- A-type lanthanum sesquioxide, La-site vacancy adjacent to Si substituting for La, charge -2, C1 but nearly Cs symmetry, local vibrational mode: the 3rd highest of 5: r2SCAN meta-GGA (remark: its lab check passed, but had no case like this) isotope shift of the harmonic wavenumber (³⁰Si in place of ²⁸Si at the defect's Si) -12.2 cm-1
- HfZrO4 [Pc], C on O's site next to Ga on Hf's site, polar orthorhombic phase, Hf and Zr in alternate (001) planes, charge +3, at a 3-fold site of O, C1 symmetry, local vibrational mode: the 3rd highest of 4: r2SCAN meta-GGA (remark: its lab check passed, but had no case like this; the structure may be metastable in r2SCAN) isotope shift of the harmonic wavenumber (¹³C in place of ¹²C at the defect's C) -21.0 cm-1
- zinc-blende gallium monoarsenide [No. 216], H at an interstitial site adjacent to a Ga-site vacancy, charge -2, C3v symmetry, local vibrational mode: the highest of 2, mainly a stretch of As-H: r2SCAN meta-GGA isotope shift of the harmonic wavenumber (D in place of the defect's H) -624.0 cm-1, harmonic H/D wavenumber ratio (D in place of the defect's H) 1.405
- sphalerite zinc telluride, Te-site vacancy adjacent to N substituting for Te, charge +1, Cs symmetry, local vibrational mode: the highest of 6 found about its light atoms, mainly a stretch of Zn-N: r2SCAN meta-GGA (remark: the structure may be metastable in r2SCAN; further local modes may be missing) isotope shift of the harmonic wavenumber (¹⁵N in place of ¹⁴N at the defect's N) -17.5 cm-1
- fluorite calcium difluoride, H at an interstitial site adjacent to H at an interstitial site, charge 0, D3d symmetry, local vibrational mode: the 3rd highest of 3, mainly a rattling of the whole H2 molecule: r2SCAN meta-GGA isotope shift of the harmonic wavenumber (D in place of H at both of the defect's H) -153.1 cm-1, harmonic H/D wavenumber ratio (D in place of H at both of the defect's H) 1.329
- wurtzite GaN [P63mc], Fe on Ga's site next to Si on Ga's site, charge 0, C1 symmetry, local vibrational mode: the 4th highest of 8, mainly a stretch of N-Si: r2SCAN meta-GGA (remark: may lie within the host's longitudinal optical band) isotope shift of the harmonic wavenumber (³⁰Si in place of ²⁸Si at the defect's Si) -4.5 cm-1
- zinc-blende SiGe, O at an interstitial site adjacent to B substituting for Si, an ordered alloy, charge -1, C1 but nearly Cs symmetry, local vibrational mode: the 2nd highest of 6, mainly a stretch of Ge-B: r2SCAN meta-GGA (remark: the structure may be metastable in r2SCAN) isotope shift of the harmonic wavenumber (¹⁰B in place of ¹¹B at the defect's B) 26.5 cm-1
- boron nitride [No. 216], B self-interstitial, charge -1, Cs but nearly C2v symmetry, local vibrational mode: the 3rd highest of 3: r2SCAN meta-GGA isotope shift of the harmonic wavenumber (¹⁰B in place of ¹¹B at the defect's B) 39.4 cm-1
- alpha-SnO [P4/nmm], K on Sn's site next to interstitial H, charge 0, C1 but nearly Cs symmetry, local vibrational mode: the 3rd highest of 3, a bend or wag of H across its bond to O: r2SCAN meta-GGA (remark: the structure may be metastable in r2SCAN) isotope shift of the harmonic wavenumber (D in place of the defect's H) -208.1 cm-1, harmonic H/D wavenumber ratio (D in place of the defect's H) 1.361, isotope shift of the harmonic wavenumber (¹⁸O in place of ¹⁶O at an O 0.98 Å from the defect's H) -1.4 cm-1
- diamond-cubic germanium [No. 227], O at an interstitial site adjacent to substitutional B, at the measured lattice, charge -1, C1 but nearly Cs symmetry, local vibrational mode: the highest of 5, shared by the defect's O and B: r2SCAN meta-GGA isotope shift of the harmonic wavenumber (¹⁰B in place of ¹¹B at the defect's B) 26.6 cm-1, isotope shift of the harmonic wavenumber (¹⁸O in place of ¹⁶O at the defect's O) -33.5 cm-1
- cubic gallium monophosphide, H at an interstitial site adjacent to N substituting for P, charge 0, C3v symmetry, local vibrational mode: the 3rd highest of 4, 2-fold degenerate: r2SCAN meta-GGA isotope shift of the harmonic wavenumber (D in place of the defect's H) -13.1 cm-1, harmonic H/D wavenumber ratio (D in place of the defect's H) 1.028, isotope shift of the harmonic wavenumber (¹⁵N in place of ¹⁴N at the defect's N) -14.0 cm-1
- cubic yttrium sesquioxide [No. 206], O self-interstitial adjacent to Al substituting for Y, charge -2, C1 symmetry, local vibrational mode: the 5th highest of 5: r2SCAN meta-GGA (remark: its lab check passed, but had no case like this; may lie within the host's longitudinal optical band) isotope shift of the harmonic wavenumber (¹⁸O in place of ¹⁶O at the defect's O) -6.2 cm-1
- hafnium(IV) oxide [No. 29], O self-interstitial adjacent to Ti substituting for Hf, charge +2, at a 3-fold site of O, C1 symmetry, local vibrational mode: the 2nd highest of 2, mainly a stretch of O-O: r2SCAN meta-GGA (remark: its lab check passed, but had no case like this) isotope shift of the harmonic wavenumber (¹⁸O in place of ¹⁶O at both of the defect's O) -24.3 cm-1, isotope shift of the harmonic wavenumber (¹⁸O in place of ¹⁶O at an O 1.48 Å from the defect's O) -23.5 cm-1
- beta-Ga2O3 [C2/m], Si on Ga's site next to Ti on Ga's site, charge +1, at a 4-fold site of Ga and a 6-fold site of Ga, Cs symmetry, local vibrational mode: the 4th highest of 4, mostly of atoms other than the defect's Si: r2SCAN meta-GGA (remark: its lab check passed, but had no case like this; may lie within the host's longitudinal optical band) isotope shift of the harmonic wavenumber (³⁰Si in place of ²⁸Si at the defect's Si) -1.1 cm-1
- 4H-carborundum, C self-interstitial adjacent to Al substituting for Si, 4H polytype, charge +3, Cs symmetry, local vibrational mode: the 7th highest of 7 found about its light atoms, shared by the defect's Al and C, in a phonon gap: r2SCAN meta-GGA (remark: its lab check passed, but had no case like this; further local modes may be missing) isotope shift of the harmonic wavenumber (¹³C in place of ¹²C at a C 2.12 Å from the defect's Al) -8.8 cm-1
- 2H-WSe2 [P63/mmc], Cl on Se's site next to interstitial H, 2H polytype, at the measured lattice, charge -1, Cs symmetry, local vibrational mode: the 2nd highest of 3: r2SCAN meta-GGA isotope shift of the harmonic wavenumber (D in place of the defect's H) -371.2 cm-1, harmonic H/D wavenumber ratio (D in place of the defect's H) 1.408
- tungstenite (tungsten(IV) sulfide) [No. 194], Nb substituting for W adjacent to N substituting for S, 2H polytype, at the measured lattice, charge 0, Cs symmetry, local vibrational mode: the 2nd highest of 5: r2SCAN meta-GGA isotope shift of the harmonic wavenumber (¹⁵N in place of ¹⁴N at the defect's N) -18.5 cm-1
- zincite (zinc monoxide), Si substituting for Zn adjacent to N substituting for O, charge +1, Cs symmetry, local vibrational mode: the 10th highest of 10, in a phonon gap: r2SCAN meta-GGA (remark: its lab check passed, but had no case like this) isotope shift of the harmonic wavenumber (³⁰Si in place of ²⁸Si at the defect's Si) -1.9 cm-1, isotope shift of the harmonic wavenumber (¹⁵N in place of ¹⁴N at the defect's N) -0.7 cm-1
- 2H-moly disulfide, Cl substituting for S adjacent to C substituting for S, 2H polytype, at the measured lattice, charge +1, C3v symmetry, local vibrational mode: the 2nd highest of 2, 2-fold degenerate: r2SCAN meta-GGA isotope shift of the harmonic wavenumber (¹³C in place of ¹²C at the defect's C) -22.6 cm-1
- bixbyite diindium trioxide [No. 206], Si substituting for In adjacent to F substituting for O, charge +2, C1 symmetry, local vibrational mode: the 2nd highest of 5: r2SCAN meta-GGA (remark: its lab check passed, but had no case like this) isotope shift of the harmonic wavenumber (³⁰Si in place of ²⁸Si at the defect's Si) -7.9 cm-1, isotope shift of the harmonic wavenumber (¹⁸O in place of ¹⁶O at an O 1.70 Å from the defect's Si) -5.8 cm-1
- baddeleyite (zirconium(IV) oxide), O self-interstitial adjacent to the O self-interstitial, charge -2, C1 symmetry, local vibrational mode: the only one, mainly a stretch of O-O: r2SCAN meta-GGA (remark: its lab check passed, but had no case like this) isotope shift of the harmonic wavenumber (¹⁸O in place of ¹⁶O at both of the defect's O) -52.8 cm-1
- rutile tin(IV) oxide, H at an interstitial site adjacent to Zn substituting for Sn, charge -1, C1 symmetry, local vibrational mode: the highest of 2, mainly a stretch of O-H: r2SCAN meta-GGA (remark: rough, as the stretch pulls hard on its neighbours) isotope shift of the harmonic wavenumber (D in place of the defect's H) -927.3 cm-1, harmonic H/D wavenumber ratio (D in place of the defect's H) 1.374, isotope shift of the harmonic wavenumber (¹⁸O in place of ¹⁶O at an O 0.98 Å from the defect's H) -11.1 cm-1